amorphous In-Ga-O with In:Ga = 1:5, O atom (bonded to 3 Ga; 2.82 Å from the defect) at an O vacancy holding one H (charge -1; as H on metal; the missing O was bonded to 3 Ga; nearest metals Ga at 1.9 Å, Ga at 2.1 Å, Ga at 2.2 Å, Ga at 3.2 Å and Ga at 3.3 Å) by r²SCAN (remark: not checked against measurements; a learned potential made the glass; metals trap two of the electrons, and in HSE06 such forms are almost never as stable as charge +1; without the cell's charged background, about 0.2 eV higher per unit of positive charge; with the core hole its sign may differ) → initial-state O 1s binding-energy shift (relative to its element's mean in the defect-free film) 0.01 eV, initial-state O 1s binding-energy shift (relative to the same atom without the defect) 0.23 eV
CoFe (#221), under uniaxial tension along [110], all other stress components relaxed by PBEsol (remark: past the first instability in PBEsol) → volume change (at 15% tensile strain) 8.3 %, volume change (at 17.5% tensile strain) 9.9 %, volume change (at 20% tensile strain) 11.4 %, volume change (at 22.5% tensile strain) 13.1 %, volume change (at 25% tensile strain) 14.9 %, volume change (at 27.5% tensile strain) 16.3 %
ZnTe (#216), under uniaxial tension along [100], all other stress components relaxed by r²SCAN (remark: past the first instability in r2SCAN) → transverse strain (along [010], at 30% tensile strain) -6.2 %, transverse strain (along [010], at 32.5% tensile strain) -6.4 %, transverse strain (along [010], at 35% tensile strain) -6.6 %, transverse strain (along [010], at 37.5% tensile strain) -6.8 %, transverse strain (along [010], at 40% tensile strain) -7.0 %, transverse strain (along [010], at 42.5% tensile strain) -7.6 %
alpha-Al2O3 (R-3c), Rh on Al's site, charge +2, spin 1, about C1 symmetry, nucleus: O with 3 Al at 1.88 to 2.03 Å and 1 Rh at 1.94 Å, 1.94 Å from the atom with the most spin by HSE06 (remark: the sign means little, as η is near 1) → quadrupole coupling eQVzz/h of ¹⁷O -5.57 MHz, field-gradient asymmetry η 0.92
gas-phase reaction Pt(C5Me5)2 → Pt(C5Me5) + C5Me5 by a collision-limit estimate on PBE0-D3(BJ) (remark: not checked against measurements) → log10 of an upper bound on the high-pressure rate constant in s⁻¹ (200 °C) -14.2, log10 of an upper bound on the high-pressure rate constant in s⁻¹ (300 °C) -8.1, log10 of an upper bound on the high-pressure rate constant in s⁻¹ (400 °C) -3.8
β-Si3N4(0001) covered with NH2 (6.0 nm⁻²) and NH (6.0 nm⁻²), band of the skeletal bend at C bonded to three C and Ru (the higher in wavenumber of 2 such; one mode per cell) at the reacting site after the step N-H* + Ru(EtCp)(dmpd) → N-Ru(EtCp)* + Hdmpd (dmpd = 2,4-dimethylpentadienyl), cell area 1.5 nm² by r²SCAN+rVV10 (remark: the product may have lower forms) → share of the named motion in the band 41 %
N dangling bond (backed by two Si) near the interface of Si3N4 on GaN(1-100), 1.5 angstroms inside the Si3N4 (amorphous) from interface 1 by HISS (remark: one site in one model; shallow levels aren't counted) → stable charge with the Fermi level at the VBM of GaN 1 e, stable charge with the Fermi level at the CBM of GaN -1 e
normal near-interfacial Si-Si bond (F added) in SiO2-on-Si(001) model 2, Si side of interface 1, d = 1.9 Å by r²SCAN (remark: one site in one model; not checked against measurements) → passivation reaction energy (negative if exothermic) exchanging atoms with F2 molecules (Fermi level at mid-gap of Si) -3.41 eV, passivation reaction energy (negative if exothermic) from HF, releasing 1/2 H2 (Fermi level at mid-gap of Si) -0.59 eV
Ti (P63/mmc), S migration by the interstitial mechanism, in the slowest direction, along [001] by r²SCAN+rVV10 + harmonic transition-state theory on rescaled r²SCAN geometries and vibrations (remark: not checked against measurements) → log10 of the diffusivity in m²/s (100 °C) -26.5, log10 of the diffusivity in m²/s (400 °C) -17.2, log10 of the diffusivity in m²/s (800 °C) -12.9, activation energy of diffusion (Arrhenius slope at 400 °C) 1.54 eV, log10 of the diffusion prefactor D0 in m²/s (400 °C) -5.7
zircon (ZrSiO4), H interstitial complexed with Si-site Al (H_i–Al_Si), charge -1, spin 1/2, about C1 symmetry, nucleus: Zr with 8 O at 2.17 to 2.34 Å and 1 H at 2.49 Å, with the most spin by r²SCAN on HSE06 geometries (remark: hardly checked against measurements for such a metal; this charge is never the stable one; the orbital term is left out, and may be large; the isotropic part lacks core polarization; in a test radical the isotropic part was over 25% off the all-electron value) → axial ⁹¹Zr hyperfine coupling b (A∥ = a + 2b) 21.6 MHz
HfO2:Sc,H (antipolar Pbca, Sc = 6.25% of cations, H = 3.12% of anions), 0 GPa, Hf30Sc2O62H2 quasirandom supercell, single configuration by r²SCAN+rVV10 → effective coordination number of Sc 7.0, mean bond length of Sc 2.153 Å, effective coordination number of Hf 6.9, mean bond length of Hf 2.131 Å, effective coordination number of O 3.5, mean bond length of O 2.129 Å
Cr at the Σ11 (113)[1-10] symmetric tilt grain boundary of fcc Rh, Γ = 1/0.84 atoms/nm² by r²SCAN (remark: this method missed its lab check) → segregation energy from a substitutional site in bulk Rh (negative if bound) (most stable site) -0.02 eV
ferroelectric orthorhombic HfO2, Hf-site Ta (Ta_Hf), charge 0, spin 1/2, about C1 symmetry, nucleus: Hf with 7 O at 2.04 to 2.25 Å, 3.52 Å from the atom with the most spin by HSE06 (remark: hardly checked against measurements for such a metal; the electron may be partly the host's own; the isotropic part lacks core polarization) → principal ¹⁷⁷Hf hyperfine value (smallest in size) 10.4 MHz, principal ¹⁷⁷Hf hyperfine value (middle in size) 11.1 MHz, principal ¹⁷⁷Hf hyperfine value (largest in size) 11.6 MHz
amorphous In-Ga-Zn oxide (In:Ga:Zn = 3:1:1), O atom (bonded to 2 In and 2 Ga at 1.85 to 2.28 Å), defect-free, quenched sample 5 by HSE06 on r²SCAN geometries (remark: such values missed their lab check; a learned potential made the glass) → quadrupole coupling C_Q of ¹⁷O 2.32 MHz
C2H2 adsorbed on Si-terminated ZrSi2(021) (axes c < a < b) by rev-vdW-DF2 → zero-point energy change on adsorption 0.11 eV, net Bader charge on the adsorbate -1.51 e, work function change on adsorption (one adsorbate per 0.92 nm²) -0.38 eV, highest harmonic wavenumber of the adsorbate 3008 cm-1
otherwise H-covered Si(001)-2×1, reaction CH3* + H* → CH4(g) (recombinative desorption) at facing atoms of two dimer rows (Si-CH3 and Si-H), 2.36 nm² cell by r²SCAN+rVV10 → C-H distance at the transition state (a bond that the reaction forms) 1.38 Å, Si-C distance at the transition state (a bond that the reaction breaks) 2.60 Å, Si-H distance at the transition state (a bond that the reaction breaks) 1.78 Å, lower bound on the transition state's imaginary frequency 955 cm-1
AuAl2 (Fm-3m), Li on Al's site, rich limits set by the pure elements or spontaneous vacancies, ignoring other compounds by r²SCAN (remark: not checked against measurements) → solution energy (Au-rich, Li from bulk Li) -0.48 eV, solution energy (Al-rich, Li from bulk Li) 0.24 eV
the reaction Ru(hfac)2(CO)2(g) + 3 O2(g) + 10/3 NH3(g) → Ru(s) + 12 CO(g) + 5/3 N2(g) + 12 HF(g), hfac: hexafluoroacetylacetonate by ωB97M(2) with measured sublimation enthalpies (remark: the same calculation in ωB97M-V missed its lab check) → reaction enthalpy at 298 K -8.36 eV
amorphous InGaZnO4, Zn atom (neighbours O at 1.90, 1.92 and 2.01 Å; nearest metal In at 2.95 Å; 1.65 Å from the defect) with the most spin in its sphere at an O vacancy with one H 3.5 Å away (charge 0; as H on metal; the missing O was bonded to 1 In, 1 Ga and 2 Zn; the metals nearest to the vacant site are Zn at 1.6 Å, Ga at 2.1 Å, Zn at 2.2 Å, Zn at 2.2 Å and Zn at 3.6 Å) by HSE06 on r²SCAN geometries (remark: a learned potential made the glass; this form is never the stable one in HSE06) → net s spin on the atom (in its PAW sphere) 0.030 electrons, net p spin on the atom (in its PAW sphere) 0.041 electrons, net d spin on the atom (in its PAW sphere) 0.006 electrons
wurtzite AlN, N vacancy complexed with Al-site Y (V_N–Y_Al), charge +2, spin 1/2, about Cs symmetry, nucleus: N with 4 Al at 1.84 to 1.92 Å, 1.84 Å from the atom with the most spin, mean of 2 alike by HSE06 → net p spin on the atom (in its PAW sphere) 0.025 electrons
P monomer on bare NiAl(110) by RPBE (remark: the same calculation in r2SCAN+rVV10 missed its lab check on barriers) → hopping diffusion barrier in the easiest direction 0.626 eV
amorphous Ga-Zn-O with Ga:Zn = 5:1, O atom (bonded to 3 Ga; 3.08 Å from the defect) at interstitial H (charge +1; as a hydroxyl; nearest metals Ga at 2.5 Å, Ga at 2.5 Å, Ga at 2.8 Å, Zn at 3.1 Å and Zn at 3.3 Å) by r²SCAN (remark: not checked against measurements; a learned potential made the glass; without the cell's charged background, about 0.2 eV higher per unit of positive charge; with the core hole its sign may differ) → initial-state O 1s binding-energy shift (relative to its element's mean in the defect-free film) 0.42 eV, initial-state O 1s binding-energy shift (relative to the same atom without the defect) 0.18 eV
OH⁻-mediated In–O bond scission in the In2O3 model cluster In(OH)2(H2O)-OIn(OH)2(H2O) in water, hydrolysis reaction, 3 additional explicit waters, etchant concentration 1 mol/L by ωB97M-V/SMD//B3LYP-D4 (remark: this method missed its lab check; includes the metal's uptake of water; the metal may hold too few waters; forms with a further bridge, which can be much lower, were left out) → electronic energy of the reactant complex relative to the separated reactants -152.2 kJ/mol, electronic energy of the product complex relative to the separated reactants -120.8 kJ/mol
the gas-phase dissociation LaCp2(SiH3)⁺ (rearranged) → LaCp2 + SiH3⁺ by ωB97M-V//ωB97X-D3(BJ) (remark: not checked against measurements) → dissociation energy at 0 K 3.90 eV